When NiRhAl2 (space group Imm2) is calculated with DFT-LDA (remark: doubtful: it includes the strain energy of another functional's geometry), the formation energy per atom is -0.63 eV atom⁻¹.

When Zn2Hg2SSe3 (space group #156) (on the lattice of Cd2Hg2SSe3) is calculated with DFT (PBEsol), the G_VRH is 19.74 GPa, the Hill-averaged Young's modulus is 49.33 GPa, the elastic constant C11 is 57.49 GPa, the elastic constant C12 is 21.06 GPa, the elastic constant C13 is 15.68 GPa and the elastic constant C33 is 76.41 GPa.

When NbNi3 (space group #194) is calculated with r2SCAN meta-GGA, the N(E) within ~0.2 eV of EF is 0.529 states/eV per atom and the energy relative to the P21/m phase is 14.09 meV atom⁻¹.

We ran MS2 on Nb4Mo (space group #87) and found that its theoretical band gap Eg is 0.00 eV.

We ran DFT (PBEsol) on Cr3Mo3Si2 (space group R-3) (-1% uniaxial strain along [1-100]) and found that its mean atomic volume is 12.8 Å^3/atom.

We ran HSE06 hybrid DFT on KMoBr6 (space group #166) (remark: doubtful: it relaxed to a cell whose proportions differ from the given one's by over 8%) and found that its theoretical band gap Eg is 1.29 eV.

When BaGe3O4 (space group #190) (+0.8% biaxial strain in the (10-10) plane) is calculated with r2SCAN meta-GGA, the electron band mass is 0.53 m₀.

When C4H12Br4CuN2 (space group #15) is calculated with HSE06+D3, the theoretical band gap Eg is 2.24 eV.

We ran rev-vdW-DF2 on Sn2WMoS8 (space group #156) (-0.5% uniaxial strain along [1-100]) and found that its theoretical band gap Eg is 0.00 eV.

We ran HSE06 hybrid DFT on cubic double perovskite lead scandium tantalate and found that its formation energy per atom is -2.44 eV atom⁻¹.

We ran SevenNet-0 (machine-learned potential) on SrFe2Se4 (space group #87) and found that its bulk modulus K is 16 GPa.

When Li4ZnP2 (space group #166) is calculated with r2SCAN meta-GGA, the mean atomic volume is 18.0 Å^3/atom.

When Fe2CoMn3 (space group P2/m) (on the lattice of Fe2CoPt3) is calculated with HSE06 hybrid DFT, the N(E) within ~0.2 eV of EF is 0.310 states/eV per atom, the spin polarisation near the Fermi level is -24.76 % and the maximum local spin moment is 4.067 μB.

When CdCoRhO4 (space group #62) is calculated with PBE+U, the formation energy per atom is -1.21 eV atom⁻¹.

We ran r²SCAN+D3(BJ) on CN2OSe2 (space group P212121) and found that its formation energy per atom is 0.41 eV atom⁻¹.

When Zr4TiN5 (space group C2/m) is calculated with r2SCAN meta-GGA, the mean first-shell distance at the N site is 2.226 Å.

When Co4Ag3 (space group #139) is calculated with DFT (PBEsol), the formation energy per atom is 0.25 eV atom⁻¹.

When Cd3Zn2Se4Te (space group #160) is calculated with optB88-vdW (remark: doubtful: it includes the strain energy of another functional's geometry), the formation energy per atom is -0.55 eV atom⁻¹.

When BaY2Se3 (space group P-3m1) (P3m1 order with 33% unlike pairs) is calculated with TM, the theoretical band gap Eg is 0.00 eV.

When Cu5CoPd3Pt (space group Pmm2) is calculated with MACE-MPA-0 (machine-learned potential) (remark: without LO-TO splitting), the top zone-centre optical mode is 218 cm^-1.

When SrAgZn (space group #189) is calculated with r²SCAN+SOC, the formation energy per atom is -0.19 eV atom⁻¹.

We ran MS0 on Re3Se2Te4 (space group #156) (remark: doubtful: it includes the strain energy of another functional's geometry) and found that its formation energy per atom is 0.18 eV atom⁻¹.

When ordered W0.375Mo0.625 (space group #44) is calculated with DFT (PBEsol) (remark: without LO-TO splitting), the top zone-centre optical mode is 266 cm^-1.

When BaSr2FeO5 (space group #71) (spins ferromagnetic) is calculated with SCAN+rVV10, the N(E) within ~0.2 eV of EF is 0.264 states/eV per atom and the spin polarisation near the Fermi level is -82.70 %.

When SnGe7Se4Te4 (space group #6) is calculated with rev-vdW-DF2, the formation energy per atom is -0.16 eV atom⁻¹.

We ran PET-MAD-S 1.6+D3(BJ) (machine-learned potential) on InSeCl7 (space group #1) and found that its mean atomic volume is 28.5 Å^3/atom.

When TiAg2Al (space group Fm-3m) is calculated with HSE06 hybrid DFT, the formation energy per atom is -0.04 eV atom⁻¹.

We ran AM05 on rock-salt mercuric oxide (space group #225) (at 16 GPa) and found that its N(E) within ~0.2 eV of EF is 0.350 states/eV per atom and its ⟨vF⟩ is 3.576 10⁵ m/s.

We ran DFT (PBEsol) on Ta2In2C (space group R-3m) (on the lattice of Zr2In2C) and found that its theoretical band gap Eg is 0.00 eV.

When Ti4Co2AgIn4 (space group #10) (+2.4% biaxial strain in the (001) plane) is calculated with r2SCAN meta-GGA, the longest Ti bond length in the first coordination shell is 2.615 Å and the relative change in the (001) interplanar spacing is -1.750 %.

When Ru3Ni7 (space group #12) is calculated with HSE06 hybrid DFT, the magnetic moment per atom is 1.14 Bohr magnetons per atom.

When CoFeBi2O8 (space group #65) (at 3 GPa) is calculated with HSE06 hybrid DFT, the maximum local spin moment is 2.481 μB.